First-principles data

vdW-DF3-opt2 run on Ba2AuIn4Ge3 (space group P-4m2), Hg substituting for In (site 3 of 3), 25% Hg finished: D(E) averaged from about 0.4 eV below to about 0.4 eV above EF = 0.435 states/eV per atom
HISS run on chalcopyrite CuBSe2(110) surface, 9.3 Å thick film finished: calculated energy gap = 2.61 eV
HISS+SOC run on InGa3AlSb5(010) surface (space group Cm, monoclinic), 8.8 Å thick film finished: calculated min. direct gap = 1.304 eV
GGA-PBEsol run on La5YIn6 (space group Immm, orthorhombic) finished: formation enthalpy = -0.53 eV per atom
GGA-PBEsol run on InAl3B4As8 (space group Cm, monoclinic), Sb on the As site (site 6 of 8), substituted fraction x = 1/24 (remark: doubtful: it relaxed to a cell whose proportions differ from the given one's by over 8%) finished: D(E) averaged from about 0.4 eV below to about 0.4 eV above EF = 0.104 states/eV per atom
GGA-PBEsol run on FeNi5 (space group Pmmm, orthorhombic) finished: V/N = 10.5 Å^3/atom
r2SCAN+D3(BJ) run on Li2ZnSi(0001) surface (space group P63/mmc, hexagonal), 8.1 Å thick film finished: D(E) averaged from about 0.2 eV below to about 0.2 eV above EF = 0.097 states/eV per atom
PBEsol0+SOC run on Pb6SnS3Se4 (space group P1, triclinic), neutral S-on-Se antisite (site 1 of 4), 28 atoms/cell (remark: doubtful: the k-mesh, or the interpolation on it, may be too coarse) finished: calculated widest gap in the density of states around EF = 0.399 eV, calculated energy gap between occupied and unoccupied states = 0.399 eV